Simulation summary

We ran PBEsol on r2SCAN geometries on the model's only Ta atom bonded to six N and two Ta in the electrode in a stack of amorphous HfO₂ layer between (001)-oriented TaN electrodes with an additional 4.8 oxygen atoms per square nanometre (remark: atoms' shifts narrowly missed their lab check; one small model of the interface; the stack has a lower, rebuilt form) and found that its initial-state contribution to the Ta 4f binding energy shift, referenced to the average over atoms inside the electrode is -0.10 eV.